DFT results

Within HSE06, the C interstitial in gallium(III) arsenide (GaAs) (neutral, 2 unpaired electrons) (remark: its small supercell probably lowers the symmetry; from a small supercell, whose images affect the defect strongly) is found to have a shortest C–As distance among the neighbors of C and of its initial site of 1.83 Å and a C–Ga distance for the 2 nearest Ga atoms among the neighbors of C and of its initial site of 1.97 Å.